{"formula": "Cs2GaH4F", "sg": "P4/mmm", "xc": "HSE06", "calculated energy band gap [eV]": 1.9}